DFT results

Q: What does DFT-r2SCAN give for monoclinic Ca2Ag2Ga (space group C2/m, #12)?
A: The Re εr at 633 nm wavelength is -9.2 and the imaginary permittivity ε″ at 633 nm is 13.

Task: estimate the DFT-r2SCAN result for orthorhombic Sr3Rh3Cu8 (space group Immm, #71).
Answer: Re εr at 633 nm wavelength -3.4 and imaginary permittivity ε″ at 633 nm 17

Task: estimate the DFT-r2SCAN result for hexagonal Yb2Co12P7 (space group P-6, #174).
Answer: Re εr at 633 nm wavelength 4.0 and imaginary permittivity ε″ at 633 nm 22

Task: estimate the DFT-r2SCAN result for SrAu5In2 (space group Immm).
Answer: Re εr at 633 nm wavelength -13 and imaginary permittivity ε″ at 633 nm 17